DFT results

When Sc-substituted GaN in the layered hexagonal phase, kept flat, with Sc at 8.33% cation-site occupancy (0% biaxial strain relative to the wurtzite phase's (0001) plane, one Ga44Sc4N48 SQS cell) is calculated with HSE06 on r2SCAN+rVV10 geometries (remark: not checked against measurements), the top of the valence band relative to that in the wurtzite film after aligning at the anion sites is 0.42 eV and the conduction-band minimum (CBM) position vs. that of the WZ film, with energies lined up at the anions is 0.26 eV.

When B-substituted GaN in the layered hexagonal phase, kept flat, with B at 16.7% cation-site occupancy (-3% biaxial strain relative to the wurtzite phase's (0001) plane, one Ga40B8N48 SQS cell) is calculated with HSE06 on r2SCAN+rVV10 geometries (remark: not checked against measurements), the top of the valence band relative to that in the wurtzite film after aligning at the anion sites is -0.34 eV and the conduction-band minimum (CBM) position vs. that of the WZ film, with energies lined up at the anions is -0.91 eV.

When La-substituted Al0.67Sc0.33N in the layered hexagonal phase, kept flat, with La at 8.33% cation-site occupancy (0% biaxial strain relative to the wurtzite phase's (0001) plane, one Al28Sc16La4N48 SQS cell) is calculated with HSE06 on r2SCAN+rVV10 geometries (remark: not checked against measurements), the top of the valence band relative to that in the wurtzite film after aligning at the anion sites is 0.81 eV and the conduction-band minimum (CBM) position vs. that of the WZ film, with energies lined up at the anions is -0.82 eV.

We ran HSE06 on r2SCAN+rVV10 geometries on layered hexagonal GaN, held flat (-1% biaxial strain relative to the wurtzite phase's (0001) plane) (remark: not checked against measurements) and found that its top of the valence band relative to that in the wurtzite film after aligning at the anion sites is 0.00 eV and its conduction-band minimum (CBM) position vs. that of the WZ film, with energies lined up at the anions is 0.23 eV.

When layered hexagonal (held flat) ZnO with Mg on 66.7% of the cation sites (clamped to the wurtzite phase's (0001) plane at 0% biaxial strain, one quasi-random Mg32Zn16O48 cell) is calculated with HSE06 on r2SCAN+rVV10 geometries (remark: not checked against measurements), the top of the valence band relative to that in the wurtzite film after aligning at the anion sites is 0.43 eV and the conduction-band minimum (CBM) position vs. that of the WZ film, with energies lined up at the anions is 0.66 eV.

We ran HSE06 on r2SCAN+rVV10 geometries on layered hexagonal (held flat) GaN with La on 33.3% of the cation sites (clamped to the wurtzite phase's (0001) plane at 0% biaxial strain, one quasi-random Ga32La16N48 cell) (remark: not checked against measurements) and found that its top of the valence band relative to that in the wurtzite film after aligning at the anion sites is 0.25 eV and its conduction-band minimum (CBM) position vs. that of the WZ film, with energies lined up at the anions is -0.20 eV.

We ran HSE06 on r2SCAN+rVV10 geometries on Sc-substituted AlN in the layered hexagonal phase, kept flat, with Sc at 25% cation-site occupancy (+3% biaxial strain relative to the wurtzite phase's (0001) plane, one Al36Sc12N48 SQS cell) (remark: not checked against measurements) and found that its top of the valence band relative to that in the wurtzite film after aligning at the anion sites is 0.95 eV and its conduction-band minimum (CBM) position vs. that of the WZ film, with energies lined up at the anions is -0.28 eV.

We ran HSE06 on r2SCAN+rVV10 geometries on Sc-substituted AlN in the layered hexagonal phase, kept flat, with Sc at 41.7% cation-site occupancy (+3% biaxial strain relative to the wurtzite phase's (0001) plane, one Al28Sc20N48 SQS cell) (remark: not checked against measurements) and found that its top of the valence band relative to that in the wurtzite film after aligning at the anion sites is 0.61 eV and its conduction-band minimum (CBM) position vs. that of the WZ film, with energies lined up at the anions is -0.26 eV.

We ran HSE06 on r2SCAN+rVV10 geometries on layered hexagonal AlN alloyed with Mg and Ta (25% and 12.5% of the cation sublattice, respectively), flat layers imposed (+2% biaxial strain relative to the wurtzite phase's (0001) plane, one Al30Mg12Ta6N48 SQS cell) (remark: not checked against measurements) and found that its top of the valence band relative to that in the wurtzite film after aligning at the anion sites is 0.40 eV and its conduction-band minimum (CBM) position vs. that of the WZ film, with energies lined up at the anions is -0.79 eV.

When La-substituted AlN in the layered hexagonal phase, kept flat, with La at 16.7% cation-site occupancy (+1% biaxial strain relative to the wurtzite phase's (0001) plane, one Al40La8N48 SQS cell) is calculated with HSE06 on r2SCAN+rVV10 geometries (remark: not checked against measurements), the top of the valence band relative to that in the wurtzite film after aligning at the anion sites is 0.34 eV and the conduction-band minimum (CBM) position vs. that of the WZ film, with energies lined up at the anions is -0.06 eV.

When Lu-substituted AlN in the layered hexagonal phase, kept flat, with Lu at 33.3% cation-site occupancy (-1% biaxial strain relative to the wurtzite phase's (0001) plane, one Al32Lu16N48 SQS cell) is calculated with HSE06 on r2SCAN+rVV10 geometries (remark: not checked against measurements), the top of the valence band relative to that in the wurtzite film after aligning at the anion sites is 1.19 eV and the conduction-band minimum (CBM) position vs. that of the WZ film, with energies lined up at the anions is -0.49 eV.

We ran HSE06 on r2SCAN+rVV10 geometries on Sc-substituted GaN in the layered hexagonal phase, kept flat, with Sc at 41.7% cation-site occupancy (+2% biaxial strain relative to the wurtzite phase's (0001) plane, one Ga28Sc20N48 SQS cell) (remark: not checked against measurements) and found that its top of the valence band relative to that in the wurtzite film after aligning at the anion sites is 0.72 eV and its conduction-band minimum (CBM) position vs. that of the WZ film, with energies lined up at the anions is 0.15 eV.

When Ga-substituted Al0.75Sc0.25N in the layered hexagonal phase, kept flat, with Ga at 8.33% cation-site occupancy (-2% biaxial strain relative to the wurtzite phase's (0001) plane, one Al32Sc12Ga4N48 SQS cell) is calculated with HSE06 on r2SCAN+rVV10 geometries (remark: not checked against measurements), the top of the valence band relative to that in the wurtzite film after aligning at the anion sites is 1.56 eV and the conduction-band minimum (CBM) position vs. that of the WZ film, with energies lined up at the anions is -0.39 eV.

When Ga-substituted Al0.67Sc0.33N in the layered hexagonal phase, kept flat, with Ga at 8.33% cation-site occupancy (-2% biaxial strain relative to the wurtzite phase's (0001) plane, one Al28Sc16Ga4N48 SQS cell) is calculated with HSE06 on r2SCAN+rVV10 geometries (remark: not checked against measurements), the top of the valence band relative to that in the wurtzite film after aligning at the anion sites is 1.51 eV and the conduction-band minimum (CBM) position vs. that of the WZ film, with energies lined up at the anions is -0.60 eV.

When B-substituted Al0.75Sc0.25N in the layered hexagonal phase, kept flat, with B at 8.33% cation-site occupancy (+1% biaxial strain relative to the wurtzite phase's (0001) plane, one Al32Sc12B4N48 SQS cell) is calculated with HSE06 on r2SCAN+rVV10 geometries (remark: not checked against measurements), the top of the valence band relative to that in the wurtzite film after aligning at the anion sites is 0.28 eV and the conduction-band minimum (CBM) position vs. that of the WZ film, with energies lined up at the anions is -0.09 eV.

When layered hexagonal (held flat) AlN with In on 33.3% of the cation sites (clamped to the wurtzite phase's (0001) plane at +1% biaxial strain, one quasi-random Al32In16N48 cell) is calculated with HSE06 on r2SCAN+rVV10 geometries (remark: not checked against measurements), the top of the valence band relative to that in the wurtzite film after aligning at the anion sites is 0.65 eV and the conduction-band minimum (CBM) position vs. that of the WZ film, with energies lined up at the anions is 0.39 eV.

We ran HSE06 on r2SCAN+rVV10 geometries on layered hexagonal AlN alloyed with Mg and Ta (16.7% and 8.33% of the cation sublattice, respectively), flat layers imposed (-2% biaxial strain relative to the wurtzite phase's (0001) plane, one Al36Mg8Ta4N48 SQS cell) (remark: not checked against measurements) and found that its top of the valence band relative to that in the wurtzite film after aligning at the anion sites is 0.91 eV and its conduction-band minimum (CBM) position vs. that of the WZ film, with energies lined up at the anions is -0.54 eV.

When Mg-substituted ZnO in the layered hexagonal phase, kept flat, with Mg at 50% cation-site occupancy (+1% biaxial strain relative to the wurtzite phase's (0001) plane, one Zn24Mg24O48 SQS cell) is calculated with HSE06 on r2SCAN+rVV10 geometries (remark: not checked against measurements), the top of the valence band relative to that in the wurtzite film after aligning at the anion sites is 0.25 eV and the conduction-band minimum (CBM) position vs. that of the WZ film, with energies lined up at the anions is 0.56 eV.

When layered hexagonal (held flat) Al0.75Sc0.25N with Y on 16.7% of the cation sites (clamped to the wurtzite phase's (0001) plane at -3% biaxial strain, one quasi-random Al28Sc12Y8N48 cell) is calculated with HSE06 on r2SCAN+rVV10 geometries (remark: not checked against measurements), the top of the valence band relative to that in the wurtzite film after aligning at the anion sites is 1.02 eV and the conduction-band minimum (CBM) position vs. that of the WZ film, with energies lined up at the anions is -0.82 eV.

We ran HSE06 on r2SCAN+rVV10 geometries on layered hexagonal AlN alloyed with Zn and Si (8.33% and 8.33% of the cation sublattice, respectively), flat layers imposed (+1% biaxial strain relative to the wurtzite phase's (0001) plane, one Al40Zn4Si4N48 SQS cell) (remark: not checked against measurements) and found that its top of the valence band relative to that in the wurtzite film after aligning at the anion sites is 0.84 eV and its conduction-band minimum (CBM) position vs. that of the WZ film, with energies lined up at the anions is 0.76 eV.

When layered hexagonal AlN, held flat (+2% biaxial strain relative to the wurtzite phase's (0001) plane) is calculated with HSE06 on r2SCAN+rVV10 geometries (remark: not checked against measurements), the top of the valence band relative to that in the wurtzite film after aligning at the anion sites is 1.22 eV and the conduction-band minimum (CBM) position vs. that of the WZ film, with energies lined up at the anions is 0.95 eV.

When layered hexagonal (held flat) AlN with Sc on 33.3% of the cation sites (clamped to the wurtzite phase's (0001) plane at -1% biaxial strain, one quasi-random Al32Sc16N48 cell) is calculated with HSE06 on r2SCAN+rVV10 geometries (remark: not checked against measurements), the top of the valence band relative to that in the wurtzite film after aligning at the anion sites is 1.60 eV and the conduction-band minimum (CBM) position vs. that of the WZ film, with energies lined up at the anions is -0.69 eV.

We ran HSE06 on r2SCAN+rVV10 geometries on Y-substituted Al0.67Sc0.33N in the layered hexagonal phase, kept flat, with Y at 8.33% cation-site occupancy (0% biaxial strain relative to the wurtzite phase's (0001) plane, one Al28Sc16Y4N48 SQS cell) (remark: not checked against measurements) and found that its top of the valence band relative to that in the wurtzite film after aligning at the anion sites is 1.30 eV and its conduction-band minimum (CBM) position vs. that of the WZ film, with energies lined up at the anions is -0.85 eV.

When Sc-substituted AlN in the layered hexagonal phase, kept flat, with Sc at 8.33% cation-site occupancy (-2% biaxial strain relative to the wurtzite phase's (0001) plane, one Al44Sc4N48 SQS cell) is calculated with HSE06 on r2SCAN+rVV10 geometries (remark: not checked against measurements), the top of the valence band relative to that in the wurtzite film after aligning at the anion sites is 1.76 eV and the conduction-band minimum (CBM) position vs. that of the WZ film, with energies lined up at the anions is -0.17 eV.